First-principles data

PBE+D3 predicts that monoclinic bismuth monochloride (BiCl) in C2/m has a ΔE_f of -0.71 eV/atom. Measurements on BiCl (phase not stated) find a formation enthalpy of -31.2 kcal/mol (single crystal, 298 K).
r2SCAN+rVV10 gives orthorhombic Tl₂Te₂Br in Amm2 a ΔE_f of -0.43 eV/atom.
r2SCAN+rVV10 predicts that rhombohedral Ca₂IrSiCl in R3m has a ΔE_f of -1.40 eV/atom.
GGA-PBEsol predicts that cubic Pd₂AlSi in Fm3̄m has a ΔE_f of -0.64 eV/atom.
r²SCAN gives monoclinic LiLa₃O₂N₂ in Cm a ΔE_f of -2.21 eV/atom.
r2SCAN+rVV10 gives orthorhombic Cs₂TeS₂ in Cmc2₁ a ΔE_f of -1.04 eV/atom.
r²SCAN predicts that triclinic Cs₉Mo₆Re₅O₄₀ in P1 has a ΔE_f of -2.10 eV/atom.
r²SCAN predicts that tetragonal KFe₂As₂ in I4/mmm has a ΔE_f of -0.36 eV/atom.
HSE predicts that CsYZnTe3 in Cmcm has a ΔE_f of -1.30 eV/atom.
r²SCAN gives cubic boron arsenate (BAsO₄) in P4̄3n a ΔE_f of -1.80 eV/atom.
optB86b-vdW predicts that trigonal Tl₃In₂F₇ in P312 has a ΔE_f of -2.01 eV/atom.
r²SCAN predicts that CaPd2Ge2 in I4/mmm has a ΔE_f of -0.74 eV/atom.
r2SCAN+rVV10 gives NaPb in R-3m a ΔE_f of -0.21 eV/atom. When NaPb (I41/acd) is measured, the formation enthalpy is -0.238 eV/atom (298 K).
r2SCAN+rVV10 gives GaTeBr in Pnnm a ΔE_f of -0.67 eV/atom.
GGA-PBEsol gives monoclinic TiCo₂P₆ in P2₁/c a ΔE_f of -0.54 eV/atom.
r²SCAN gives orthorhombic Li₂SiN₂ in Ibam a ΔE_f of -1.05 eV/atom.